Simulation summary

Within WC, the (111) surface of Ca6Mg2N (Fm-3m) (5.9 Å film) is found to have a density of states within about 0.2 eV of the Fermi energy of 1.051 states/eV per atom.

A neutral vacancy on the gold sublattice (site 4 of 5) in Au<sub>12</sub>Ag<sub>3</sub>Cu intermetallic (#123) (32-site supercell) was studied in SOGGA11, where its density of states within about 0.4 eV of the Fermi energy equals 0.302 states/eV per atom.

Platinum-site zirconium in orthorhombic platinum silicide (with 25% zirconium) was studied in HSEsol, where its density of states within about 0.4 eV of the Fermi energy equals 0.356 states/eV per atom.

Within LDA, a neutral Sr-on-Li antisite in Li2BaSrSb2 (P-3m1) (24-atom cell, from the pure elements) (remark: doubtful: it includes the strain energy of another functional's geometry) is found to have a formation enthalpy of 0.77 eV.